Calculated properties

An ordered monolayer of the phosphonic acid C12H27O3P (R-PO(OH)2 → RPO3H* + H*, R = dodecyl, H* on a surface anion) on bare wurtzite ZnO(10-10) was studied in BEEF-vdW on rev-vdW-DF2 geometries (remark: this kind of calculation missed its lab check; at one density or more, a proton has passed between the heads, so the equation gives their average form; at one density or more, protons moved, so the layer isn't quite the equation's product), where its packing density with the lowest energy per molecule (out of 2.39, 2.98 and 3.98) equals 2.39 molecules/nm².
Within r²SCAN+rVV10 on rev-vdW-DF2 geometries, an ordered monolayer of the silanetriol C12H12O3Si (O-H* + R-Si(OH)3 → O-Si(OH)2R* + H2O, R = biphenyl-4-yl) on α-quartz SiO2(0001) with 9.7 geminal silanols per nm² (remark: this kind of calculation missed its lab check; the silanes aren't cross-linked; at one density or more, includes a rearrangement of the surface) is found to have a packing density with the lowest energy per molecule (out of 3.25 and 4.87) of 3.25 molecules/nm².
An ordered monolayer of the thiol C7H8S (R-SH → RS* + ½ H2, R = benzyl) on unmodified gold (111) was studied in BEEF-vdW on rev-vdW-DF2 geometries (remark: this kind of calculation missed its lab check; without the metal adatoms that real thiolates bind; without the herringbone reconstruction), where its packing density with the lowest energy per molecule (out of 3.43, 3.92 and 4.58) equals 4.58 molecules/nm².
An ordered monolayer of the thiol C11H24OS (R-SH → RS* + H*, R = 11-hydroxyundecyl, H* on a surface anion) on pristine Cu2O(111) was studied in optB88-vdW on rev-vdW-DF2 geometries (remark: this kind of calculation missed its lab check; a non-stoichiometric surface may be more stable; at one density or more, the molecules pull a cation off the surface, and may etch it; at one density or more, includes a rearrangement of the surface), where its packing density with the lowest energy per molecule (out of 3.23 and 4.84) equals 4.84 molecules/nm².
An ordered monolayer of the phosphonic acid C12H24F3O3P (R-PO(OH)2 → RPO3H* + H*, R = 12,12,12-trifluorododecyl, H* on a surface anion) on bare α-Al2O3(0001) was studied in rev-vdW-DF2 (remark: this kind of calculation missed its lab check; at one density or more, includes a rearrangement of the surface; at one density or more, protons moved, so the layer isn't quite the equation's product), where its packing density with the lowest energy per molecule (out of 2.56, 3.41 and 3.83) equals 2.56 molecules/nm².
Within r²SCAN+rVV10 on rev-vdW-DF2 geometries, an ordered monolayer of the amine C4H11N (R-NH2 → RNH2*, R = butyl) on unmodified ruthenium (0001) (remark: this kind of calculation missed its lab check) is found to have a packing density with the lowest energy per molecule (out of 3.97, 4.54 and 5.29) of 3.97 molecules/nm².
Within r²SCAN+rVV10 on rev-vdW-DF2 geometries, an ordered monolayer of the carboxylic acid C13H26O2 (R-COOH → RCOO* + ½ H2, R = dodecyl) on unmodified molybdenum (110) (remark: this kind of calculation missed its lab check; at one density or more, a carboxylate has bent over, and binds through its carbon too) is found to have a packing density with the lowest energy per molecule (out of 3.58, 4.09 and 4.77) of 3.58 molecules/nm².
An ordered monolayer of the phosphonic acid C12H27O3P (R-PO(OH)2 → RPO3* + H2, R = dodecyl) on unmodified tantalum (110) was studied in r²SCAN+rVV10 on rev-vdW-DF2 geometries (remark: this kind of calculation missed its lab check), where its packing density with the lowest energy per molecule (out of 3.72, 4.35 and 5.21) equals 3.72 molecules/nm².